formula  space group  method  remark  formation energy [eV atom⁻¹]  measured
tetragonal SrHN  I4mm  PET-MAD-S 1.6+D3(BJ) (machine-learned potential)  -  -0.8  -
Ba2PtCu  R3m  LDA  doubtful: it includes the strain energy of another functional's geometry  -0.4  -
monoclinic ordered Au2Sn0.5Si0.25Ge0.25Sb  C2/m  HSE06  -  0.1  -
Mg2SnSiAs4  I-4  r²SCAN  -  -0.4  -
tetragonal Y5SnSe4  I4/m  SevenNet-0 (machine-learned potential)  -  -1.6  -
tetragonal TaAl  I41/amd  SCAN+rVV10  doubtful: it includes the strain energy of another functional's geometry  -0.2  TaAl (phase not stated): formation enthalpy -19.2 kcal/mol (298 K)
tetragonal CdAs2  P41212  r2SCAN+D3(BJ)  -  -0.1  CdAs2 (I4122): formation enthalpy -18 kJ/mol
monoclinic Ba2Mg3Pt2  C2/m  PBEsol  -  -0.6  -
NbB2  P63/mmc  PBEsol  -  -0.7  NbB2 (P6/mmm): formation enthalpy -59 kcal/mol (298 K)
orthorhombic ordered LaZn2In0.25Ga0.75  Fmm2  r²SCAN  -  -0.5  -
BaZn2InSn  P4/nmm  vdW-DF-C09  doubtful: it includes the strain energy of another functional's geometry  -0.4  -
cubic SnO2  Fd-3m  r²SCAN  -  -1.6  SnO2 (rutile, P42/mnm): formation enthalpy -138.8 kcal/mol
orthorhombic NaSi6  Cmcm  MACE-MPA-0 (machine-learned potential)  doubtful: it relaxed to a cell whose proportions differ from the given one's by over 8%  0.0  -
Rh3Sn  I4/mmm  PBEsol  -  -0.3  -
BaVRuO6  P312  HSE06  not the ground state  -2.0  -
Zr5TiIr2  P-4m2  PBEsol  -  -0.5  -
tetragonal FeCo8  I4/mmm  r²SCAN  doubtful: it includes the strain energy of another functional's geometry  0.0  -
rhombohedral InSbSeTe2  R-3m  r2SCAN+rVV10  doubtful: it includes the strain energy of another functional's geometry  -0.3  -
monoclinic Ba8ZnGa2  C2/m  HSE06  doubtful: it includes the strain energy of another functional's geometry  -0.1  -
cubic Y2NiZn  Fm-3m  HSE06  -  -0.3  -
Ti4FeNi  P4/mmm  r²SCAN  -  -0.2  -
rhombohedral GaScO3  R3c  r²SCAN  -  -2.9  -
hexagonal GdNiAl  P-62m  PBEsol  -  -0.6  -
Zn3CdSe4  Amm2  r²SCAN  -  -0.8  -